Calculated properties

With DFT-PBEsol, we obtain for Rb₂TaNbO₆ (Pm) (fixed K₂TaNbO₆ cell) a mean distance to the nearest neighbour of 2.113 Å and a mean distance from the Rb site to its 12 nearest neighbours of 2.825 Å.